Calculated properties

When Ga4Al4N7P (Cm) is calculated with MACE-MPA-0+D3(BJ) (machine-learned potential), the E_f is -0.90 eV atom⁻¹.